formula  symmetry  case  method  remark  electron affinity (EA) [eV]
Nd$_{2}$(C$_{2}$O$_{4}$)$_{3}$·6H$_{2}$O (1$\bar{1}$0) surface  P$\bar{1}$  H-terminated, with a half-occupied layer of O$_{2}$H$_{2}$, H, H, a half-occupied layer of O, H, a half-occupied layer of O, NdOH (out of NdO$_{2}$H$_{2}$), O and CO$_{2}$ beneath, from the bulk band edges  HSE06  4f levels left out  1.90
Pb$_{3}$ZrTi$_{2}$O$_{9}$ (010) surface  Pmm2  ZrO$_{2}$-terminated, with PbO beneath, from the bulk band edges  HSE06  -  2.20
ZrCl$_{4}$ (110) surface  P2/c  Cl-terminated, with Cl beneath, from the bulk band edges  r2SCAN+rVV10  -  4.39
AgGaSeS (110) surface  Cc  Ag-terminated, with Se beneath, from the bulk band edges  r2SCAN  -  4.25
Lu2WO6  P2/c  (001) surface, ending in half a plane of Lu over 2 O, from the bulk band edges  HSE06  -  2.58
Sr$_{3}$Fe$_{2}$O$_{5}$ (041) surface  Cmmm  terminated by a half-occupied layer of O, with SrO beneath, from the bulk band edges  HSE06  -  1.86
Mg$_{2}$GaPN$_{4}$ (010) surface  Pmn2$_{1}$  terminated by 2 Mg, with 2 N beneath, from the bulk band edges  HSE06  -  1.01
BaCu$_{2}$O$_{2}$ (101) surface  I4$_{1}$/amd  terminated by a half-occupied layer of Cu, with BaO beneath, from the bulk band edges  HSE06  -  0.74
BaLaCuS$_{3}$ (100) surface  Pnma  terminated by a half-occupied layer of Cu, with S, Ba, S, S, La, La, S, S, Ba, S and 2 Cu beneath, from the bulk band edges  HSE06  -  2.93
Sr$_{5}$Ge$_{2}$P$_{6}$ (100) surface  Pbam  terminated by a half-occupied layer of Sr, with P beneath, from the bulk band edges  HSE06  -  2.23
scheelite HfGeO$_{4}$ (101) surface  -  HfO-terminated, with O beneath, from the bulk band edges  HSE06  -  1.48
ZrNF  P21/c  (11-1) surface, ending in F over N, from the bulk band edges  r2SCAN  -  3.03
GaGeTe  R-3m  (0001) surface, ending in Te over Ga, from the bulk band edges  r2SCAN+rVV10  -  3.99
InP4N7  Pmn21  (100) surface, ending in P over N, from the bulk band edges  r2SCAN  -  3.29
Zn$_{5}$SeS$_{4}$ (001) surface  I$\bar{4}$m2  terminated by a half-occupied layer of Zn, with S, Zn, S, Zn and Se beneath, from the bulk band edges  r2SCAN  -  3.29
BaDy$_{2}$PdO$_{5}$ (001) surface  P4/mbm  terminated by a half-occupied layer of O, with BaPd beneath, from the bulk band edges  r2SCAN  4f levels left out  3.15